At the PBE0-D3(BJ) level, the gas-phase reaction Pt(triaz)2 → Pt(triaz) + triaz (triaz: 1,3-diisopropyltriazenido) shows an interatomic distance from platinum to the nitrogen atom of the leaving ligand in the reactant of 2.026 Å, a Σ(Wiberg-Mayer bond orders) to the leaving ligand of 1.00, an atoms-in-molecules (AIM) charge on the leaving ligand in the reactant of -0.39 e and a non-ZPE-corrected dissociation energy to fragments in their unrelaxed geometries of 503 kJ/mol.
At the PBE0-D3(BJ) level, the gas-phase reaction Pt(CO)3(NH3) → Pt(CO)3 + NH3 shows an interatomic distance from platinum to the nitrogen atom of the leaving ligand in the reactant of 2.488 Å, a Σ(Wiberg-Mayer bond orders) to the leaving ligand of 0.12, a relaxed force constant of the dissociating bond of 27 N/m, an atoms-in-molecules (AIM) charge on the leaving ligand in the reactant of 0.13 e and a non-ZPE-corrected dissociation energy to fragments in their unrelaxed geometries of 49 kJ/mol.